Simulation summary

a-SiO₂ (4.1 OH/nm²), Mo(CO)6 adsorbed on a full inhibitor layer of 2,2,6,6-tetramethyl-3,5-heptanedione (enol) (bound by Hthd + OH* → C11H19O2* + H2O; 1.4 per nm²), simulation cell cross-section 1.45 nm²; ωB97M-V//r2SCAN+rVV10 (remark: not checked against measurements; one patch of a glass that a learned potential made; the reference layer relaxed to a lower form; the slab has a lower form); molecular adsorption energy (negative if bound) -0.65 eV
bare Ru(0001), tetrakis(dimethylamido)hafnium adsorbed on a full inhibitor layer of benzenethiol (bound by PhSH → C6H5* + S* + ½ H2; 1.9 per nm²), 1.57 nm² cell; optB88-vdW//r2SCAN+rVV10 (remark: not checked against measurements); molecular adsorption energy (negative if bound) -1.02 eV
NH₂/NH-terminated a-Si₃N₄ (4.3 and 4.3 groups/nm², respectively) following N–H* + MoOF₄(g) → N–MoOF₃* + HF(g), H2 adsorbed, simulation cell cross-section 1.16 nm²; optB88-vdW//r2SCAN+rVV10 (remark: not checked against measurements; one patch of a glass that a learned potential made; the slab has a lower form); molecular adsorption energy (negative if bound) -0.11 eV
bare W(110) surface, MoCl5 adsorbed on a full inhibitor layer of 1,3-dimethylimidazol-2-ylidene (bound by IMe → C5H7N2* + ½ H2; 3.4 per nm²), simulation cell cross-section 1.48 nm²; rev-vdW-DF2//r2SCAN+rVV10 (remark: not checked against measurements); molecular adsorption energy (negative if bound) -2.54 eV